Computed values

* interstitial H in amorphous In-Si-Zn oxide (In:Si:Zn = 3:1:2), 145-atom sample no. 1, Fermi level at the conduction band minimum, against ½H2: hybrid DFT (HSE06) (remark: a learned potential made the glass; the activation energy is too high, to judge by measurements on In-Ga-Zn oxides) E_f + E_m (lowest formation energy, long-range migration barrier), q = +1 0.22 eV
* H interstitial in amorphous In-Hf-Zn-O (In:Hf:Zn = 3:1:2), realization no. 3 of the 145-atom cell, electron chemical potential at the CBM, atomic reference ½H2: DFT (r2SCAN) (remark: a learned potential made the glass; the activation energy is too high, to judge by measurements on In-Ga-Zn oxides) E_f + E_m (lowest formation energy, long-range migration barrier), q = +1 0.17 eV
* interstitial H in amorphous In-Ga-Zn oxide (In:Ga:Zn = 10:1:1), 177-atom sample no. 2, Fermi level at the conduction band minimum, against ½H2: hybrid DFT (HSE06) (remark: a learned potential made the glass; the activation energy is too high, to judge by measurements) E_f + E_m (lowest formation energy, long-range migration barrier), q = +1 -0.29 eV
* H_i in a-In-Hf-O (In:Hf = 5:1), realization no. 4 of the 155-atom cell, electron chemical potential at the CBM, atomic reference ½H2: HISS (remark: a learned potential made the glass; the activation energy is too high, to judge by measurements on In-Ga-Zn oxides) E_f + E_m (lowest formation energy, long-range migration barrier), q = +1 0.60 eV
* H_i in a-In-W-O (In:W = 5:1), mean over samples, E_F = E_c, versus ½H2: DFT (r2SCAN) (remark: a learned potential made the glass; the activation energy is too high, to judge by measurements on In-Ga-Zn oxides) E_f + E_m (lowest formation energy, long-range migration barrier), q = +1 0.30 eV
* H interstitial in amorphous In-Sn-Zn-O (In:Sn:Zn = 4:1:1), realization no. 5 of the 150-atom cell, electron chemical potential at the CBM, atomic reference ½H2: DFT (r2SCAN) (remark: a learned potential made the glass; the activation energy is too high, to judge by measurements on In-Ga-Zn oxides) E_f + E_m (lowest formation energy, long-range migration barrier), q = +1 -0.45 eV
* H_i in a-In-Si-O (In:Si = 14:1), realization no. 2 of the 152-atom cell, electron chemical potential at the CBM, atomic reference ½H2: HISS (remark: a learned potential made the glass; the activation energy is too high, to judge by measurements on In-Ga-Zn oxides) E_f + E_m (lowest formation energy, long-range migration barrier), q = +1 0.26 eV